Within optB88-vdW//rev-vdW-DF2, the decomposition of surface-bound CHC(O)CF₂O to surface-bound CHC(CF₂)O and oxygen adatom on Cu(111) (remark: not checked against measurements) is found to have an energy change of the surface reaction, each species adsorbed on its own of 1.30 eV.
The reaction O-H* + Si2H6 → O-SiH3* + SiH4 (first ligand exchange) on hydroxylated α-Al₂O₃(0001) surface (15.3 bridging OH nm⁻²) (1.37 nm² simulation cell) was studied in HSE06-D3(BJ)//r2SCAN+rVV10 (remark: r2SCAN+rVV10 missed its lab check on barriers; a lower path may exist), where its E_a (relative to the adsorbed state) equals 1.42 eV, its TS energy vs. separated reactants equals 0.91 eV, its E_a,rev (from adsorbed products) equals 0.67 eV and its max(E_j − E_i) over all states i and later states j of the reaction path, including the desorbed state equals 1.42 eV.
Within detailed balance with unit sticking on RPBE//rev-vdW-DF2, Al(CH₃)F₂ on the Al/Ir-terminated (110) surface of IrAl (remark: the same calculation in rev-vdW-DF2 missed its lab check on binding energies) is found to have a log10 of the desorption rate constant in s⁻¹ at 200 °C of 4.7, a log10 of the desorption rate constant in s⁻¹ at 300 °C of 7.0 and a log10 of the desorption rate constant in s⁻¹ at 400 °C of 8.5.
An O atom (neighbours Ga at 1.84 Å (which has 4 O), Zn at 2.00 Å (4 O), In at 2.11 Å (5 O)) in amorphous InGaZnO4 (cooled at 270 K/ps) (defect-free, quenched sample 1) was studied in HSE06 ΔSCF on r2SCAN geometries (remark: not checked against measurements; a learned potential made the glass), where its ΔE_B(O 1s) with respect to the pristine-film O average equals -0.42 eV.
Hydrogen at an interstitial site (Hᵢ) in cubic diamond (carbon) (total magnetic moment 1 μB for q = 0 and 0 μB for q = -1) was studied in r2SCAN meta-GGA, where its mass-weighted lattice relaxation ΔQ between the 0 and -1 charge states equals 0.25 amu^½ Å and its largest shift in atomic position between the relaxed 0 and -1 charge states equals 0.03 Å.
the Kr + Bi system (two neutral atoms in free space) (lowest electronic state found, relative to the separated-atom limit) was studied in scalar-relativistic MP2 (remark: not checked against measurements), where its pair interaction energy at an interatomic distance of 0.45 Å equals 4972.3 eV, its pair interaction energy at an interatomic distance of 0.5 Å equals 3551.3 eV, its pair interaction energy at an interatomic distance of 0.6 Å equals 1944.8 eV, its pair interaction energy at an interatomic distance of 0.7 Å equals 1149.7 eV, its pair interaction energy at an interatomic distance of 0.8 Å equals 703.9 eV and its pair interaction energy at an interatomic distance of 0.9 Å equals 439.2 eV.
Ca-doped monoclinic ZrO₂ (P21/c) with Ca on 3.12% of cation sites and charge-compensating vacancies on 1.56% of O sites (coherent with the (001) plane of the polar phase at 0% biaxial strain, in its own most stable orientation, one SQS supercell (Zr₃₁CaO₆₃)) was studied in GGA-PBEsol (remark: not checked against measurements), where its relative energy (polar Pca2_1 film = 0) equals -40.7 meV per formula unit.
one F atom replacing one O atom in amorphous In-Ga-Zn oxide (In:Ga:Zn atomic ratio 3:1:1) (Fermi energy set to the CBM, with respect to ½F₂ and ½O₂) was studied in DD-PBE0 (remark: a learned potential made the glass; not checked against measurements; some sites trap no further electrons), where its std. dev. of formation energy over sites, q = +1 equals 0.37 eV.